Computed values

According to PET-OMat-S+D3(BJ) (machine-learned potential), AsIn₄PSb₂ [Pm] has an enthalpy of formation of -0.06 eV per atom.